First-principles data

The point defect Vac_Mo^{0} in A15 Mo3Ge (under molybdenum-rich conditions) was studied in DFT (r2SCAN), where its defect formation enthalpy ΔHf equals 1.92 eV.
Within r²SCAN+rVV10, the point defect Vac_Ag^{0} in Ag2GeTeS2 [Cc] (under silver-rich conditions) is found to have a defect formation enthalpy ΔHf of 0.49 eV.
Within hybrid DFT (HSE06), the point defect Vac_Se^{0} in CdCu2SiSe4 [Pmn2_1] (under selenium-rich conditions) is found to have a defect formation enthalpy ΔHf of 2.62 eV.
The point defect Vac_N^{0} in ZrMgN2 [R-3m] (under nitrogen-rich conditions) was studied in DFT (r2SCAN), where its defect formation enthalpy ΔHf equals 3.73 eV.
The point defect Vac_Te^{0} in CdCu2SiTe2S2 [C2] (under tellurium-rich conditions) was studied in DFT (r2SCAN), where its defect formation enthalpy ΔHf equals 2.06 eV.
A neutral Ni vacancy in FeNiSi [Pnma] (Ni-rich) was studied in DFT (r2SCAN), where its defect formation enthalpy ΔHf equals 1.65 eV.
The point defect Vac_O^{0} in PtSm2O4 [Cmce] (under oxygen-rich conditions) was studied in DFT (r2SCAN), where its defect formation enthalpy ΔHf equals 3.50 eV.
The point defect Vac_N^{0} in Zr5HfN5 [C2/m] (under nitrogen-rich conditions) was studied in r²SCANh, where its defect formation enthalpy ΔHf equals 3.74 eV.
A neutral N vacancy in KTi4N5 [R-3m] (N-rich) was studied in DFT (r2SCAN), where its defect formation enthalpy ΔHf equals 2.78 eV.
Within DFT (r2SCAN), the point defect Vac_O^{0} in Ru2Sr4O9 [P321] (under oxygen-rich conditions) is found to have a defect formation enthalpy ΔHf of 3.42 eV.
The point defect Vac_O^{0} in CrTm3O6 [R-3] (under oxygen-rich conditions) was studied in r²SCAN+U, where its defect formation enthalpy ΔHf equals 6.56 eV.
The point defect Vac_In^{0} in InPbTe2 [R-3m] (under indium-rich conditions) was studied in r²SCAN+rVV10, where its defect formation enthalpy ΔHf equals 0.53 eV.
Within DFT (r2SCAN), the point defect Vac_Ir^{0} in IrFe2 [Cmcm] (under iridium-rich conditions) is found to have a defect formation enthalpy ΔHf of 1.93 eV.
Within DFT (r2SCAN), the point defect Vac_Cu^{0} in Cu3IrMg2 [R-3m] (under copper-rich conditions) is found to have a defect formation enthalpy ΔHf of 1.24 eV.
A neutral O vacancy in Sc3RhO6 [R-3] (O-rich) was studied in DFT (r2SCAN), where its defect formation enthalpy ΔHf equals 4.44 eV.
The point defect Vac_Th^{0} in InRhTh [P-62m] (under thorium-rich conditions) was studied in DFT (r2SCAN), where its defect formation enthalpy ΔHf equals 3.35 eV.
Within DFT (r2SCAN), a neutral Ta vacancy in Dy2Ta3Ge4 [P21/c] (Ta-rich) is found to have a defect formation enthalpy ΔHf of 2.17 eV.
Within DFT (r2SCAN), a neutral Ga vacancy in Nb4GaAlC2 [P-6m2] (Ga-rich) is found to have a defect formation enthalpy ΔHf of 2.69 eV.
A neutral Mn vacancy in Mg4MnTe4Se [I-4] (Mn-rich) was studied in r²SCAN+rVV10, where its defect formation enthalpy ΔHf equals 3.35 eV.
Within HSE06+D3, the point defect Vac_S^{0} in BiS2 [C2/m] (under sulfur-rich conditions) is found to have a defect formation enthalpy ΔHf of 0.85 eV.
A neutral Gd vacancy in GdInO3 [P63cm] (Gd-rich) was studied in DFT (r2SCAN), where its defect formation enthalpy ΔHf equals 13.99 eV.
The point defect Vac_Te^{0} in Bi2Pb3Te6 [R-3m] (under tellurium-rich conditions) was studied in r²SCAN+rVV10, where its defect formation enthalpy ΔHf equals 1.93 eV.
Within r²SCAN+rVV10, the point defect Vac_Te^{0} in GaCuGeTe4 [I-4] (under tellurium-rich conditions) is found to have a defect formation enthalpy ΔHf of 1.94 eV.
The point defect Vac_N^{0} in Y4N3 [R-3m] (under nitrogen-rich conditions) was studied in DFT (r2SCAN), where its defect formation enthalpy ΔHf equals 4.38 eV.
The point defect Vac_Nb^{0} in Co6Nb5Ta2 [R-3m] (under niobium-rich conditions) was studied in DFT (r2SCAN), where its defect formation enthalpy ΔHf equals 2.38 eV.
The point defect Vac_Zn^{0} in Zn2RhCa [Cmcm] (under zinc-rich conditions) was studied in DFT (r2SCAN), where its defect formation enthalpy ΔHf equals 1.40 eV.
A neutral Se vacancy in V4SiSe4S4 [F-43m] (Se-rich) was studied in r²SCAN+rVV10, where its defect formation enthalpy ΔHf equals 2.85 eV.
The point defect Va_O^{0} in orthorhombic VCaO3 (under oxygen-rich conditions) was studied in DFT (r2SCAN), where its defect formation enthalpy ΔHf equals 4.31 eV.
The point defect Vac_In^{0} in InKTe2 [I4/mcm] (under indium-rich conditions) was studied in r²SCAN+rVV10, where its defect formation enthalpy ΔHf equals 3.43 eV.
Within DFT (r2SCAN), the point defect Vac_Cu^{0} in Cu4K2S3 [C2/m] (under copper-rich conditions) is found to have a defect formation enthalpy ΔHf of -0.58 eV.
Within r²SCAN+rVV10, a neutral S vacancy in ScInS3 [C2/m] (S-rich) is found to have a defect formation enthalpy ΔHf of 0.50 eV.
The point defect Vac_Tl^{0} in Tl3SiTe3 [P-1] (under thallium-rich conditions) was studied in r²SCAN+rVV10, where its defect formation enthalpy ΔHf equals 1.09 eV.